## the reaction Al(CH2CHCH2)(N(CH3)2)* → Al(CH2CHCH2)* + N(CH3)2* on Al-terminated NiAl(100)
optB88-vdW//rev-vdW-DF2 results
remark: the same calculation in rev-vdW-DF2 missed its lab check
activation energy (E$_{a}$) relative to the adsorbed reactant state: 0.76 eV

## gas-phase protolytic ligand exchange between RhCl3 and HN(CH3)2 forming Rh(N(CH3)2)Cl2 and HCl
CCSD(T)//ωB97X-D3(BJ) results
remark: the same calculation in ωB97M-V missed its lab check on activation energies; the saddle lies below the separated products; a ground state's spin is unsure; its basis overbinds saddles with such heavy atoms, so the barrier is probably too low
298 K activation enthalpy for the singlet channel measured from the separated-reactant asymptote: -67.1 kJ mol⁻¹

## the reaction HfHCp(NH)* → HfH(Cp)* + NH* on Hf/N-terminated HfN(100)
r2SCAN+rVV10//rev-vdW-DF2 results
remark: this method puts whole depositions too far uphill
surface reaction energy ΔE, each adsorbate in its own cell: 1.88 eV

## AlN, Be$_\text{Al}$–H$_\text{i}$, charge -1, spin 1/2, about Cs symmetry, nucleus: Al with 4 N at 1.90 to 1.92 Å and 1 H at 1.94 Å, 1.94 Å from the atom with the most spin, mean of 2 alike
HSE06 results
remark: this charge is never the stable one
²⁷Al nuclear quadrupole coupling constant (NQCC): 1.40 MHz
nuclear quadrupole coupling asymmetry η: 0.74
net unpaired spin inside the atomic Voronoi polyhedron: 0.006 electrons
PAW-sphere s spin population of the atom: -0.002 electrons
site-projected net spin of p character (PAW sphere): -0.002 electrons
integrated d spin density inside the atomic PAW sphere: 0.008 electrons

## Ta(CH$_{3}$)$_{3}$Cl$_{2}$(ads) on TaSi$_{2}$(10-12) (Si-term., 3.9 N(CH$_{3}$)$_{2}$/nm² preadsorbed), 1.53 nm² cell
optB88-vdW//rev-vdW-DF2 results
remark: a rough estimate, and no saddle; the path's top lies elsewhere
penetration energy of the molecule through the preadsorbed layer vs. gas phase: 2.19 eV

## reaction Ru(Me-amd)2(CO)2* + H* → Ru(Me-amd)(CO)2* + HMe-amd* on Ru(10-15) precovered with 11.8 H per nm², 1.69 nm² cell, HMe-amd: N,N'-dimethylacetamidine, Me-amd: N,N'-dimethylacetamidinate
harmonic transition-state theory on r2SCAN+rVV10//rev-vdW-DF2 results
remark: the same calculation in rev-vdW-DF2 missed its lab check on clean surfaces' barriers; an adsorbed state may be short-lived; the barrier may be far too high, as the path may not begin at the reactant's lowest pose; the barrier may be too low, as DFT didn't follow the whole path; DFT didn't follow the whole path; may be too fast, as any rise to the separated fragments isn't counted
lg(k$_{f}$/s⁻¹) at 200 °C, site-normalised, unit coverages: -13.0
lg(k$_{f}$/s⁻¹) at 300 °C, site-normalised, unit coverages: -8.4
lg(k$_{f}$/s⁻¹) at 400 °C, site-normalised, unit coverages: -5.3

## a-InGaZnO (In:Ga:Zn = 5:1:6), In atom (bonded to 5 O; 2.52 Å from the defect) at interstitial H (charge -1; as a hydroxyl; nearest metals Zn at 2.3 Å, In at 2.5 Å, Ga at 2.8 Å, In at 3.0 Å and Zn at 3.2 Å)
LAK on r2SCAN geometries results
remark: such values missed their lab check, which had only other elements; a learned potential made the glass; it may ionize in a larger cell; metals trap two of the electrons, and in HSE06 such forms are almost never as stable as charge +1; includes a lasting rearrangement of the glass; the sign means little, as η is near 1
C_Q(¹¹⁵In): -229 MHz

## reaction Mo((CH3)3CN)2(N(CH3)2)2* → Mo((CH3)3CN)2(CH3NCH2)(N(CH3)2)* + H* on Mo(321) precovered with 1.8 (CH3)3CN per nm², 1.67 nm² cell
harmonic transition-state theory on rev-vdW-DF2 results
remark: this method missed its lab check on clean surfaces' barriers; may be too fast, as any rise to the separated fragments isn't counted
log₁₀ of the reaction probability per gas-surface collision at 300 °C, without blocking by the layer: 0.0

## metathesis reaction SiHCl$_{2}$CH$_{2}$CH$_{3}$ + Zn(C$_{2}$H$_{5}$)$_{2}$ → SiHCl(CH$_{2}$CH$_{3}$)$_{2}$ + Zn(C$_{2}$H$_{5}$)Cl in the gas phase
ωB97X-D3(BJ) results
first reactant's reacting Si–Cl bond length: 2.05 Å
Si-Cl Mayer BO (reacting bond, reactant 1): 1.16
q$_{Hirshfeld}$(Si) in the first reactant: 0.36 e
reacting Zn-C bond distance in reactant 2: 1.96 Å
Mayer's bond order for the reacting zinc-carbon bond in the second-listed reactant: 0.97
Hirshfeld partial charge on the Zn atom of the second reactant: 0.48 e

## the first transition state in the aqueous cleavage of the Si-N bond of Si(CH3)3-NHSiH3 (a cluster model of SiCN) by two HF, 3 further explicit waters, etchant at 1 mol/L, its parts already together, associative path; at this point: Si-F forms and H transfer
B3LYP-D4/C-PCM results
Si–N(leaving group) distance: 1.968 Å
magnitude of the imaginary frequency ν‡: 136 1/cm
d(Si–F) of the forming bond: 2.267 Å
forming bond–leaving group bond angle: 178 deg

## wurtzite ZnO (P63mc), Mn on Zn's site, charge 0, spin 5/2, about C3v symmetry, nucleus: Zn with 4 O at 1.97 to 1.98 Å, 3.23 Å from the atom with the most spin, mean of 9 alike
DD-PBE0 on HSE06 geometries results
remark: the isotropic part lacks core polarization
isotropic hyperfine coupling constant of ⁶⁷Zn: 0.63 MHz
b(⁶⁷Zn) (hyperfine convention A∥ = a + 2b): 0.14 MHz

## a free-standing (100) film of 6 cation layers cut from polar orthorhombic (Pca21) ZrO2, polar axis c, 1×2 cell, bare, doped with 2 Ga for Zr and 1 O vacancy per 51 Å² cell, dopants in the second cation layer
one-shot HSE06 on r2SCAN+rVV10 orbitals and geometries results
remark: the same calculation in r2SCAN+rVV10 missed its lab check; includes the doped film's leaving its phase; the doped film is only metastable with the dopants in the middle
Ga segregation energy from the middle of the slab, negative values favourable: -0.739 eV per Ga